DFT results

clean Mo(110) surface, surface Mo atom (bonded to 10 Mo, and to Si and Cl of the adsorbate; 0.1 Å above the adsorbate-free surface's top heavy atom) beside reacted SiH2Cl2 (split into SiH2 (on Mo) and 2 × Cl (on Mo)), coverage 0.89 per nm² by PBEsol ΔSCF on r2SCAN+rVV10 geometries (remark: its lab check passed, but had no case like this; other products may be lower) -> binding energy of the Mo 3d5/2 photoemission line (zero at the Fermi level, calibrated using one measured line) 227.68 eV, binding energy offset of the molybdenum 3d5/2 photoemission peak from the substrate's own peak -0.21 eV